DFT results

hydroxylated rutile SnO2(110) with 4.7 terminal and 4.7 bridging OH per nm², surface O atom (bonded to 2 Sn, and to Sn of the adsorbate; 0.7 Å below the adsorbate-free surface's top heavy atom) beside the adsorbed product of the step O-H* + O-Sn(NMe2)3* → (O)2Sn(NMe2)2* + HNMe2 (earlier: Sn(NMe2)4 binds at O-H and loses NMe2 as HNMe2), coverage = 0.78/nm2; r²SCAN+rVV10 (remark: the product may have lower forms); bond length O-Sn: 2.10 Å; bond length O-Sn (to the adsorbate): 2.02 Å